First-principles data

Si–O bond scission in aqueous SiF3-OSi(OH)2F, a molecular model of SiO2, by H2O with the aid of H3PO4, explicit solvation by 3 further H2O, 1 mol dm⁻³ etchant, by an associative mechanism
functional: ωB97M-V/SMD//B3LYP-D4
remark: this method missed its lab check
Gibbs free energy of association of the separated reactants into the reactant complex at 25 °C: 5.6 kJ mol⁻¹
ΔG of the first intermediate (adduct) vs. separated reactants at 25 °C: 16.0 kJ mol⁻¹
ΔG(separated reactants → TS2) at 25 °C (H transfer): 27.6 kJ mol⁻¹
ΔG of the second intermediate vs. separated reactants (adduct, 25 °C): 14.9 kJ mol⁻¹
G(TS3, Si-O breaking + H transfer) − G(separated reactants) at 25 °C: 36.7 kJ mol⁻¹
relative Gibbs energy of the post-reaction complex (25 °C, separated reactants as zero): 28.1 kJ mol⁻¹

the gas-phase reaction TaCl5(OH2) → TaCl5 + H2O
functional: a collision-limit estimate on ωB97M(2)//PBE0-D3(BJ)
remark: not checked against measurements
upper limit of log10 k∞ (k∞ in s⁻¹) at 200 °C: 8.7
upper limit of log10 k∞ (k∞ in s⁻¹) at 300 °C: 10.0
upper limit of log10 k∞ (k∞ in s⁻¹) at 400 °C: 10.9

O-covered Mo(110) (0.50 ML, threefold sites, 2×1), surface Mo atom (bonded to 2 O and 10 Mo, and to F of the adsorbate; 1.1 Å below the adsorbate-free surface's top heavy atom) beside adsorbed atomic F, areal coverage of 0.89 per square nanometer
functional: RPBE ΔSCF on r2SCAN+rVV10 geometries
remark: its lab check passed, but had no case like this
Mo 3d5/2 binding energy (referenced to the Fermi level, calibrated to one measured line): 228.35 eV
Mo 3d5/2 chemical shift referenced to the substrate's own Mo 3d5/2 line: 0.45 eV

zinc sulfide (ZnS) (F-43m), (111) ISF, free-electron density of 10×10²⁰ /cm³
functional: PBEsol on r2SCAN geometries
remark: not checked against measurements
planar fault energy: 20.8 mJ/m²

reaction NH2* + O* → NH* + OH* on Al-terminated RuAl(100)
functional: harmonic transition-state theory on RPBE//rev-vdW-DF2
log10 k_b (s⁻¹ per site, unit coverages) at 300 °C: 12.5

O vacancy with added H near the interface of orthorhombic Hf0.5Zr0.5O2(100) on amorphous SiO2, within orthorhombic-phase Hf0.5Zr0.5O2 at a distance of 0.3 Å from interface 1
functional: TASK
remark: one site in one model; a metastable level in HSE06; the same calculation in HSE06 missed its lab check
defect charge transition energy (+1/0) above the valence band edge of orthorhombic Hf0.5Zr0.5O2: 4.59 eV

zinc-blende ZnSe, Ge replacing Se (Ge_Se)
functional: r²SCAN
remark: this charge state isn't settled
germanium Bader net charge at a total defect charge of +1: -0.07 e
germanium Bader net charge at a total defect charge of 0: -0.32 e

gas-phase reaction CoCp(CO)2 + Si(CH3)(OSiH3)3 → Co(CH3)(CO)2 + Si(OSiH3)3(cyclo[CHCHCHCHCH]), second reactant: a molecular model of a methyl; surface modeled: a low-k organosilicate
functional: r2SCAN-D4//ωB97X-D3(BJ)
remark: not checked against measurements
enthalpy barrier at 298 K with respect to the free reactants on the triplet potential energy surface: 271.5 kJ mol⁻¹

wurtzite Al0.75Sc0.25N alloyed with Y at 8.33% of the cation sites, (0001) film, -3% biaxial strain, Al32Sc12Y4N48 SQS cell, homogeneous polarization switching via the h-BN-like structure
functional: GGA-PBEsol
remark: the same calculation in r2SCAN+rVV10 missed its lab check; real films switch at far lower fields
intrinsic coercive field for forward switching, from the steepest slope of the energy path: 35.1 MV/cm
intrinsic coercive field from the maximum slope of the switching path, backward: 33.7 MV/cm

the reaction CH3C(N)NC(CH2)CH2O* → CH3C(N)NC(CH2)CHO* + H* on Cu(111)
functional: optB88-vdW//rev-vdW-DF2
remark: not checked against measurements
reaction energy with each species adsorbed separately: 0.48 eV

CHNH2(a) → NH2(a) + CH(a) on the tungsten (110) surface
functional: harmonic transition-state theory on optB88-vdW//rev-vdW-DF2
remark: the same calculation in rev-vdW-DF2 missed its lab check on barriers
base-10 logarithm of the forward reaction rate constant in s⁻¹ at 200 °C: 9.2
base-10 logarithm of the forward reaction rate constant in s⁻¹ at 300 °C: 9.9
base-10 logarithm of the forward reaction rate constant in s⁻¹ at 400 °C: 10.5
log10 k_b (s⁻¹ per site, unit coverages) at 300 °C: -4.5

gas-phase dissociation SiH2(NHtBu) → SiH(NHtBu) + H
functional: B2GP-PLYP-D3(BJ)//ωB97X-D3(BJ)
remark: not checked against measurements
bond dissociation energy (BDE) at 0 K: 2.13 eV

H_i near the SiO2/Si0.75Ge0.25(110) interface, Si0.75Ge0.25 coherently strained to Si, distance to interface 2 = 5.2 Å, in a-SiO2, CN(O) = 1 at q = +1, CN(Si) = 1 at q = -1
functional: HSE
remark: one site in one model; one charge is only metastable; this method missed its lab check; includes rebonding
configuration coordinate displacement ΔQ for the +1/-1 transition: 10.6 amu^½ Å

V_O near the a-HfO2/a-In3GaZn2O8 interface, a-In3GaZn2O8 side, 6.4 Å from interface 1, local coordination 1 Ga + 2 In + 1 Zn
functional: HSE
remark: one site in one model; a metastable level; the glass itself may hold the carrier; not converged with the cell's size; this method missed its lab check
ε(+1/0) − E_VBM, a-In3GaZn2O8: 1.93 eV
(+1/0) charge transition level below the CBM of amorphous In3GaZn2O8: 0.33 eV
ε(+1/0) − E_VBM, a-HfO2: 2.09 eV
(+1/0) charge transition level below the CBM of amorphous HfO2: 3.46 eV

reaction SiBr2I2(g) → SiBrI2(g) + Br(g)
functional: ωB97M-V//ωB97X-D3(BJ)
remark: not checked against measurements
bond dissociation energy (BDE) at 0 K: 3.63 eV

gaseous acetone, O atom (bonded to C), isolated molecule
functional: PBEsol ΔSCF on r2SCAN+rVV10 geometries
O 1s XPS binding energy on the vacuum scale with single-line experimental calibration: 537.88 eV
O 1s binding energy shift relative to O bonded to 2 H in gas-phase H2O: -2.02 eV